Compound & Space group & Case & Method & Ionization potential [eV] \\
\hline
SrV2O(PO4)2(100) surface & #62 & Sr termination above O, a half layer of O and P, from the bulk band edges & r2SCAN+U & 2.86 \\
Rb2PaF7(20-1) surface & #15 & a half layer of F termination above a half layer of F and F, from the bulk band edges & HSE & 10.26 \\
MgCdSi2As4(001) surface & #82 & a half layer of CdSi termination above 2 As, from the bulk band edges & r²SCAN & 4.95 \\
CuCdGaS3(010) surface & #8 & CuCdGaS3 termination above CuCdGaS3, from the bulk band edges & r²SCAN & 4.99 \\
LiGaSiO4(010) surface & #33 & Li (out of LiGa) termination above O, SiO2, O, Ga (out of LiGa) and LiGa, from the bulk band edges & HSE & 8.60 \\
Ba2Pd(PO4)2 & C2/m & (001) surface, ending in O over O and Ba, from the bulk band edges & r²SCAN & 5.31 \\
Na2Hf(OH)6 & R-3 & (01-12) surface, ending in H over O and Na, from the bulk band edges & HSE & 6.45 \\
Pb3SnTe4 & Pm-3m & (210) surface, ending in Pb2Te2 over PbSnTe2, from the bulk band edges & r2SCAN+rVV10 & 3.92 \\
monoclinic GeAs(20-1) surface & - & As termination above 2 As, from the bulk band edges & r2SCAN+rVV10 & 4.78 \\
KTl2MoF6 & Fm-3m & (110) surface, ending in 2 F over KTl2MoF2, from the bulk band edges & r2SCAN+U & 5.00 \\
Cs2PdH4(101) surface & #136 & Cs termination above 2 H, from the bulk band edges & HSE & 4.74 \\
Ag2Ti2P2S11 & Pnma & (001) surface, ending in 2 S over 2 Ag, from the bulk band edges & r2SCAN+rVV10 & 5.80 \\